First-principles data

When AlTi (δ) is measured, the formation enthalpy is -73.9 kJ/mol, or -0.383 eV/atom. Within MACE-MPA-0 (machine-learned potential), AlTi [Pmmm] is found to have an energy of formation of -0.2 eV per atom.
In experiments on AlP (F-43m), the static permittivity is 9.8 (zincblende). cubic AlP was studied in DFT (LDA), where its static permittivity equals 10.